DFT results

Within PBEsol, Cd3 Pb1 Te4 (Amm2, No. 38) is found to have an E_form of -0.3 eV per atom.

Experimentally, MgGeO3 (phase not stated) has a formation enthalpy of -1208.3 kJ/mol (298 K). CaIrO3-type magnesium metagermanate was studied in PBEsol, where its E_form equals -2.1 eV per atom.

Within PBEsol, CoRh2 (Fm-3m) is found to have an E_form of 0.5 eV per atom.

Within LAK, Al2 La1 O6 Y1 (R32, No. 155) (remark: doubtful: it includes the strain energy of another functional's geometry) is found to have an E_form of -3.6 eV per atom.

Er1 P2 (P6/mmm, No. 191) was studied in PBEsol, where its E_form equals -0.8 eV per atom.

C2 Ge1 Si2 (R3m, No. 160) was studied in PET-OMat-S (machine-learned potential) (remark: doubtful: it includes the strain energy of another functional's geometry), where its E_form equals 0.6 eV per atom.

Tl2RbBiI6 (Fm-3m) was studied in PBEsol, where its E_form equals -0.7 eV per atom.

Within r2SCAN, ordered InCl0.5Br0.5 (Amm2, No. 38) (remark: doubtful: it includes the strain energy of another functional's geometry) is found to have an E_form of -0.9 eV per atom.

ordered PbS0.5Se0.5 (R-3m, No. 166) was studied in r2SCAN (remark: doubtful: it includes the strain energy of another functional's geometry), where its E_form equals -0.7 eV per atom.

Within SevenNet-0 (machine-learned potential), ordered PbSe0.5Te0.5 (R-3m, No. 166) is found to have an E_form of -0.5 eV per atom.

Within PBE, Al1 Co1 Cu1 Ir1 (F-43m, No. 216) is found to have an E_form of -0.2 eV per atom.

C2 Hf1 Si1 (P63mc, No. 186) was studied in SevenNet-0 (machine-learned potential), where its E_form equals -0.2 eV per atom.

Within r2SCAN, O3 Sc1 Y1 (R32, No. 155) is found to have an E_form of -3.8 eV per atom.

Ti2MoPtSi4 (Pm) was studied in PBE (remark: doubtful: it includes the strain energy of another functional's geometry), where its E_form equals -0.5 eV per atom.

In experiments on Al1 Na1 O4 Si1 (nepheline, P63), the formation enthalpy is -2092.1 kJ/mol (298.15 K). Within PBE, Al1 Na1 O4 Si1 (P63, No. 173) is found to have an E_form of -2.7 eV per atom.

C2 Mo1 Si1 (P3m1, No. 156) was studied in PBEsol, where its E_form equals 0.2 eV per atom.